Computed values

At the r²SCAN level, a neutral As-on-P antisite in CdSiAsP in I212121 (32-atom cell) shows a mean outward relaxation of the nearest neighbours around the defect of 0.070 Å and a maximum atomic displacement in the host lattice of 0.089 Å.
According to r²SCAN, a neutral Bi vacancy (site 1 of 2) in Sc4AsBi3 in Cmmm (32-atom cell) has a mean outward relaxation of the nearest neighbours around the defect of 0.220 Å and a maximum atomic displacement in the host lattice of 0.233 Å.
According to r²SCAN, the neutral point defect La$_{\mathrm{Rh}}$ in GeLa$_{2}$Rh$_{3}$ in R$\bar{3}$m (calculated in a cell of 24 atoms) has a mean outward relaxation of the nearest neighbours around the defect of 0.124 Å and a maximum atomic displacement in the host lattice of 0.261 Å.
At the r²SCAN level, the neutral point defect La$_{\mathrm{Sb}}$ in GaLa$_{4}$Sb in C2/c (calculated in a cell of 24 atoms) shows a mean outward relaxation of the nearest neighbours around the defect of 0.063 Å and a maximum atomic displacement in the host lattice of 0.165 Å.